Relaxed structures from a DFT study of Ru substituting for Ni at the coincidence interface of NiAl(110) with Ta-terminated WC-type TaN(0001)

They can include metastable forms and reference structures, such as a clean host or a free molecule. Learned potentials proposed many of the starting structures, and made any amorphous part.

A slab (Al78N60Ni77RuTa80), relaxed in r2SCAN with the first 66 atoms held:
296
Lattice="-8.5906 8.0993 0 -5.7271 -12.149 0 0 0 34.22" pbc="T T F"
N -5.776 -12.077 13.678
N -7.926 -10.06 13.691
N -5.057 -9.253 13.666
N -7.192 -7.238 13.715
N -4.347 -6.405 13.658
N -9.377 -5.212 13.719
N -6.496 -4.389 13.7
N -3.619 -3.574 13.664
N -11.529 -3.186 13.681
N -8.662 -2.391 13.712
N -5.774 -1.571 13.706
N -2.891 -0.736 13.701
N -10.801 -0.348 13.687
N -7.946 0.446 13.712
N -5.075 1.257 13.721
N -10.095 2.502 13.665
N -7.24 3.281 13.685
N -4.354 4.089 13.689
N -9.35 5.323 13.689
N -6.504 6.116 13.692
Ta -6.258 -10.439 15.127
Ta -10.57 -6.49 15.116
Ta -4.807 -4.744 15.087
Ta -12.706 -4.4 15.136
Ta -1.972 -3.976 15.134
Ta -4.045 -1.955 15.143
Ta -12.017 -1.556 15.139
Ta -1.183 -1.141 15.142
Ta -11.3 1.288 15.13
Ta -8.502 2.066 15.136
Ta -8.389 -8.433 15.154
Ta -5.473 -7.631 15.151
Ta -7.681 -5.612 15.211
Ta -9.924 -3.611 15.167
Ta -6.971 -2.798 15.161
Ta -9.159 -0.771 15.153
Ta -6.274 0.002 15.209
Ta -3.388 0.92 15.209
Ta -5.632 2.887 15.154
Ta -7.689 4.861 15.161
Ni -6.776 -7.657 17.292
Ni -6.16 -3.87 17.343
Ni -3.618 -3.742 17.341
Ni -8.66 -3.427 17.311
Ni -9.226 4.608 17.335
Al -5 -9.488 17.447
Ni -9.249 -7.402 17.401
Al -4.876 -5.99 17.439
Ni -12.14 -3.371 17.392
Ni -11.786 0.283 17.415
Ni -0.622 0.339 17.368
Ni -8.971 0.642 17.386
Ni -6.026 4.74 17.429
Al -7.783 -9.829 17.483
Al -10.506 -5.218 17.467
Al -10.401 -1.681 17.462
Al -2.237 -1.731 17.526
Al -7.613 -1.33 17.498
Al -10.517 2.52 17.458
Al -7.501 2.811 17.491
Al -7.726 6.531 17.461
Al -5.051 -1.598 17.575
Ni -3.52 0.257 17.595
Ni -6.215 0.777 17.558
Al -4.656 2.576 17.6
Al -7.745 -5.571 17.841
Ta -6.258 -10.475 6.503
Ta -8.406 -8.45 6.508
Ta -5.543 -7.64 6.502
Ta -10.552 -6.427 6.508
Ta -7.69 -5.615 6.509
Ta -4.827 -4.804 6.502
Ta -12.7 -4.401 6.503
Ta -1.962 -3.995 6.5
Ta -9.836 -3.592 6.508
Ta -6.974 -2.78 6.509
Ta -4.111 -1.969 6.506
Ta -11.984 -1.567 6.502
Ta -1.247 -1.16 6.503
Ta -9.12 -0.757 6.507
Ta -6.257 0.053 6.511
Ta -3.395 0.864 6.509
Ta -11.268 1.269 6.5
Ta -8.403 2.077 6.505
Ta -5.541 2.887 6.509
Ta -7.688 4.913 6.504
N -5.781 -12.094 7.971
N -7.931 -10.069 7.976
N -5.065 -9.259 7.97
N -7.215 -7.234 7.976
N -4.35 -6.424 7.968
N -12.223 -6.021 7.973
N -9.361 -5.211 7.978
N -6.5 -4.399 7.976
N -3.634 -3.587 7.97
N -11.507 -3.186 7.973
N -8.645 -2.376 7.978
N -5.783 -1.565 7.979
N -2.918 -0.753 7.975
N -10.791 -0.351 7.971
N -7.928 0.458 7.977
N -5.066 1.268 7.98
N -10.075 2.485 7.969
N -7.212 3.293 7.975
N -4.35 4.103 7.978
N -9.36 5.32 7.97
Ta -6.262 -10.47 9.376
Ta -8.41 -8.447 9.384
Ta -5.546 -7.635 9.376
Ta -10.556 -6.424 9.383
Ta -7.694 -5.612 9.387
Ta -4.831 -4.8 9.374
Ta -12.704 -4.398 9.377
Ta -1.965 -3.99 9.373
Ta -9.841 -3.589 9.384
Ta -6.978 -2.778 9.386
Ta -4.114 -1.965 9.381
Ta -11.988 -1.563 9.375
Ta -1.249 -1.156 9.378
Ta -9.125 -0.754 9.383
Ta -6.262 0.056 9.39
Ta -3.398 0.868 9.387
Ta -11.272 1.273 9.372
Ta -8.409 2.08 9.379
Ta -5.546 2.889 9.386
Ta -7.693 4.916 9.378
N -5.781 -12.09 10.821
N -7.933 -10.067 10.83
N -5.067 -9.255 10.82
N -7.216 -7.228 10.834
N -4.351 -6.42 10.815
N -9.36 -5.211 10.836
N -6.505 -4.399 10.831
N -3.634 -3.581 10.818
N -11.509 -3.185 10.825
N -8.648 -2.376 10.834
N -5.784 -1.563 10.836
N -2.918 -0.748 10.831
N -10.793 -0.349 10.823
N -7.93 0.457 10.834
N -5.067 1.267 10.839
N -10.078 2.487 10.818
N -7.216 3.291 10.829
N -4.353 4.099 10.832
N -9.36 5.325 10.822
N -6.499 6.127 10.825
Ta -4.83 -4.795 12.249
Ta -6.259 -10.466 12.259
Ta -8.408 -8.447 12.274
Ta -5.544 -7.629 12.261
Ta -10.557 -6.43 12.268
Ta -7.694 -5.613 12.292
Ta -12.704 -4.401 12.261
Ta -1.963 -3.984 12.253
Ta -9.843 -3.593 12.277
Ta -6.981 -2.778 12.279
Ta -4.109 -1.957 12.27
Ta -11.988 -1.561 12.26
Ta -1.246 -1.15 12.267
Ta -9.127 -0.759 12.274
Ta -6.261 0.051 12.289
Ta -3.397 0.869 12.286
Ta -11.273 1.277 12.254
Ta -8.413 2.075 12.266
Ta -5.548 2.88 12.277
Ta -7.694 4.914 12.266
Ni -3.433 -5.671 19.427
Al -13.467 -3.559 19.448
Ni -11.995 -1.539 19.422
Ni -6.352 -9.677 19.491
Al -4.868 -7.683 19.484
Al -10.543 -7.569 19.539
Ni -11.953 -5.515 19.454
Al -4.857 -3.613 19.5
Al -2.027 -3.606 19.461
Al -10.519 -3.492 19.488
Ni -9.029 -1.502 19.507
Al -2.007 0.425 19.516
Al -10.501 0.48 19.459
Al -7.67 0.561 19.531
Ni -9.089 2.551 19.456
Al -7.677 4.61 19.462
Ni -9.185 6.549 19.458
Al -7.747 -7.636 19.557
Ni -6.206 -5.631 19.612
Al -7.642 -3.536 19.556
Ni -3.51 -1.571 19.589
Ni -6.283 -1.502 19.618
Al -4.861 0.505 19.6
Ni -3.382 2.482 19.602
Ni -6.217 2.578 19.573
Ni -9.199 -5.556 19.653
Al -4.835 -9.635 21.502
Ni -6.259 -7.597 21.54
Ni -9.136 -3.575 21.548
Ni -12.015 -3.541 21.478
Ni -3.41 -3.53 21.52
Al -10.562 -1.54 21.502
Al -1.973 -1.539 21.539
Ni -11.969 0.469 21.483
Ni -9.135 0.492 21.532
Ni -0.542 0.484 21.518
Al -10.564 2.517 21.494
Al -7.722 2.531 21.545
Ni -9.143 4.548 21.465
Ni -6.281 4.525 21.529
Al -7.707 6.569 21.497
Al -7.688 -9.632 21.576
Ni -9.143 -7.588 21.588
Al -10.61 -5.572 21.586
Al -7.693 -5.584 21.585
Al -4.791 -5.596 21.558
Ni -6.25 -3.577 21.578
Al -7.708 -1.536 21.586
Al -4.859 -1.527 21.611
Ni -6.29 0.516 21.604
Ni -3.403 0.484 21.592
Al -4.831 2.522 21.595
Al -4.809 -7.604 23.542
Al -13.419 -3.559 23.537
Al -1.963 -3.551 23.538
Al -10.572 0.487 23.549
Al -7.727 4.536 23.54
Ni -6.237 -9.623 23.571
Al -7.683 -7.606 23.576
Ni -12.029 -5.602 23.58
Ni -9.144 -5.588 23.61
Ni -6.245 -5.576 23.591
Ni -3.381 -5.568 23.566
Al -10.584 -3.57 23.555
Al -7.711 -3.565 23.583
Al -4.82 -3.551 23.576
Ni -11.987 -1.538 23.568
Ni -9.162 -1.55 23.564
Ni -6.289 -1.541 23.621
Ni -3.386 -1.514 23.597
Al -7.73 0.482 23.587
Al -4.844 0.496 23.596
Al -1.953 0.504 23.57
Ni -9.156 2.5 23.579
Ni -6.3 2.507 23.592
Ni -3.398 2.525 23.596
Al -4.859 4.535 23.579
Ni -9.123 6.579 23.564
Al -7.678 -9.626 25.596
Al -4.824 -9.633 25.588
Ni -9.131 -7.615 25.569
Ni -6.236 -7.601 25.561
Al -10.585 -5.603 25.603
Al -7.693 -5.592 25.606
Al -4.816 -5.577 25.589
Ni -12.008 -3.572 25.57
Ni -9.153 -3.593 25.585
Ni -6.262 -3.565 25.579
Ni -3.389 -3.544 25.568
Al -10.568 -1.546 25.605
Al -7.724 -1.544 25.614
Al -4.836 -1.527 25.607
Al -1.965 -1.526 25.601
Ni -11.99 0.491 25.573
Ni -9.157 0.501 25.593
Ni -6.288 0.494 25.587
Ni -3.392 0.499 25.574
Ni -0.522 0.493 25.569
Al -10.569 2.524 25.599
Al -7.724 2.515 25.606
Al -4.84 2.516 25.604
Ni -9.143 4.545 25.561
Ni -6.298 4.524 25.569
Al -7.713 6.556 25.597
Ni -6.237 -9.637 27.51
Ni -12.015 -5.6 27.513
Ni -9.137 -5.611 27.511
Ni -6.245 -5.586 27.502
Ni -3.407 -5.577 27.515
Ni -12.028 -1.542 27.527
Ni -6.247 -1.533 27.528
Ni -3.416 -1.525 27.516
Ni -9.151 2.528 27.526
Ni -6.28 2.518 27.508
Ni -3.384 2.521 27.502
Ni -9.143 6.564 27.518
Ru -9.142 -1.544 27.608
Al -7.684 -7.612 27.682
Al -4.838 -7.605 27.701
Al -13.435 -3.573 27.701
Al -10.596 -3.6 27.727
Al -7.681 -3.593 27.722
Al -4.825 -3.557 27.695
Al -1.978 -3.552 27.697
Al -10.595 0.511 27.735
Al -7.689 0.514 27.734
Al -4.829 0.505 27.692
Al -1.966 0.497 27.69
Al -7.713 4.535 27.697
Al -4.844 4.531 27.684
